DFT results

wurtzite aluminium nitride (#186), Tc$_{Al}$, most favourable atomic arrangement for each defect charge
functional: hybrid DFT (HSE06)
remark: not checked against measurements
relaxation volume ΔV$_{rel}$ of the 0 charge state: 4.1 Å3
slope of the defect formation energy versus biaxial strain in the (001) plane (tensile positive) for charge state 0: -159 meV/%
strain derivative of the defect formation energy under uniaxial tension along [100], charge state 0: -56 meV/%

ordered Hf$_{0.5}$Zr$_{0.5}$O$_{2}$ (#7), (W$_{Hf}$ + Vac$_{Zr}$) complex, ordered phase of the alloy, minimum-energy defect configuration at each q
functional: DD-r2SCAN
remark: not checked against measurements
ΔV$_{rel}$ (q = -4, E$_{F}$ = E$_{V}$): 8.0 Å3
Ω$_{rel}$ for q = -4 with E$_{F}$ at the conduction-band minimum: -0.7 Å3

alpha-moly disilicide, Sc$_{Mo}$
functional: DFT (r2SCAN)
remark: not checked against measurements
defect relaxation volume: 6.8 Å3
slope of the defect formation energy versus biaxial strain in the (001) plane (tensile positive): -92 meV/%
slope of defect formation energy vs. axial tensile strain, uniaxial stress in the [100] direction: -35 meV/%

C54 titanium disilicide, Cd$_{Ti}$
functional: DFT (PBEsol)
remark: not checked against measurements
defect relaxation volume: 7.8 Å3
slope of the defect formation energy versus biaxial strain in the (001) plane (tensile positive): -92 meV/%
slope of defect formation energy vs. axial tensile strain, uniaxial stress in the [100] direction: -15 meV/%